Calculated properties

harmonic transition-state theory on r2SCAN+rVV10//rev-vdW-DF2 gives O2 dissociation (O2* → 2 O*) on Ru(0001) with 5.9 preadsorbed CH3 per nm² (1.02 nm² of surface per periodic cell) (remark: the same calculation in rev-vdW-DF2 missed its lab check on clean surfaces' barriers) a log10 kb (s⁻¹ per site, unit coverages) at 300 °C of -17.9.
harmonic transition-state theory on RPBE//rev-vdW-DF2 gives the cleavage of adsorbed SiH3Cl to adsorbed SiH3 plus adsorbed Cl on Ru/Si-terminated CsCl-type RuSi(110) precovered to 6.2 CO per nm² (0.97 nm² of surface per periodic cell) (remark: the surface itself rearranges) a log10 kb (s⁻¹ per site, unit coverages) at 300 °C of 4.8.
harmonic transition-state theory on rev-vdW-DF2 gives the reaction Rh(MeCp)(chd)* → Rh(cyclo[C(CH2)CHCHCHCH])(chd)* + H* on Rh(111) (chd: 1,3-cyclohexadiene) (remark: this method missed its lab check on barriers; an adsorbate's ring lies on the surface, and has nearly left its metal) a log10 kb (s⁻¹ per site, unit coverages) at 300 °C of -8.1.
harmonic transition-state theory on optB88-vdW//rev-vdW-DF2 gives the reaction SiH3CH3* → CH3* + SiH3* on Si-terminated tetragonal MoSi2(112) precovered with 6.5 CH3 per nm² (1.24 nm² of surface per periodic cell) (remark: the same calculation in rev-vdW-DF2 missed its lab check on clean surfaces' barriers; the surface itself rearranges; the layer rearranges into a higher form than its reference, and a lower one may exist; the layer has a lower arrangement that the search missed; the barrier may be far too high, as the path may not begin at the reactant's lowest pose; counts from the reactant's rearranged layer; the top may be too high, as its layer is in a higher form than the reactant's; may include a further rebuilding of the surface) a log10 kb (s⁻¹ per site, unit coverages) at 300 °C of -7.5.
harmonic transition-state theory on optB88-vdW//rev-vdW-DF2 predicts that the surface reaction BH3* + F* ⟶ BH2* + HF* on the Pt(111) slab (remark: the same calculation in rev-vdW-DF2 missed its lab check on barriers; only an estimate, as no saddle converged) has a log10 kb (s⁻¹ per site, unit coverages) at 300 °C of 5.2.
harmonic transition-state theory on r2SCAN+rVV10//rev-vdW-DF2 predicts that the reaction Si3H8* → SiH3SiH2SiH2* + H* on Si-terminated Mo3Si(110) precovered with 3.0 CO per nm² (1.35 nm² of surface per periodic cell) (remark: the same calculation in rev-vdW-DF2 missed its lab check on clean surfaces' barriers) has a log10 kb (s⁻¹ per site, unit coverages) at 300 °C of 10.5 and a log10 of the reactive uptake coefficient at 300 °C, excluding site blocking by the layer of 0.0.
harmonic transition-state theory on RPBE//rev-vdW-DF2 gives cyclo[CH(CH3)CH2CH2CH2CH2]* → cyclo[C(CH3)CH2CH2CH2CH2]* + H* on the Sc/Si-terminated ScSi(010) surface (axes c < a < b) a log10 kb (s⁻¹ per site, unit coverages) at 300 °C of 3.8 and a log10 of the reactive sticking coefficient at 300 °C of -17.5.
harmonic transition-state theory on optB88-vdW//rev-vdW-DF2 gives the reaction Mo(N(CH3)2)4* → Mo(N(CH3)2)3* + N(CH3)2* on Mo(321) precovered with 7.2 C per nm² (1.67 nm² cell) (remark: the same calculation in rev-vdW-DF2 missed its lab check on clean surfaces' barriers; the surface itself rearranges) a log10 kb (s⁻¹ per site, unit coverages) at 300 °C of -12.1 and a log10 of the reactive uptake coefficient at 300 °C, excluding site blocking by the layer of 0.0.
harmonic transition-state theory on optB88-vdW//rev-vdW-DF2 gives the decomposition of Si3H8* into SiH3SiH2SiH2* and H* over Si-terminated C54 TiSi2(111) with C6H6 preadsorbed at 1.7 × 10¹⁴ cm⁻² (1.82 nm² of surface per periodic cell) (remark: the same calculation in rev-vdW-DF2 missed its lab check on clean surfaces' barriers; an adsorbed state may be short-lived; the saddle is mainly another motion than the bond's breaking; may be too fast, as any rise to the separated fragments isn't counted) a log10 kb (s⁻¹ per site, unit coverages) at 300 °C of 8.9.
harmonic transition-state theory on RPBE//rev-vdW-DF2 predicts that dissociation of Al(CH3CH(CH2)CH3)3* into Al(CH3CH(CH2)CH3)2* and CH3CH(CH2)CH3* on Al-terminated NiAl(100) has a log10 kb (s⁻¹ per site, unit coverages) at 300 °C of 0.8 and a log10 of the reactive sticking coefficient at 300 °C of -7.6.
harmonic transition-state theory on r2SCAN+rVV10//rev-vdW-DF2 predicts that the CH2C(CH2)NC* fragmentation step giving CH2CCH2* + CN* on a NiSi(111) slab with an Ni/Si mixed termination (remark: the same calculation in rev-vdW-DF2 missed its lab check on barriers) has a log10 kb (s⁻¹ per site, unit coverages) at 300 °C of 1.2.
harmonic transition-state theory on RPBE//rev-vdW-DF2 predicts that the reaction Zn(iPr-amd)(C2H5)* → Zn(iPr-amd)* + C2H5* on Cu(111) (iPr-amd: N,N'-diisopropylacetamidinate) has a log10 kb (s⁻¹ per site, unit coverages) at 300 °C of -0.4 and a log10 of the reactive sticking coefficient at 300 °C of -20.7.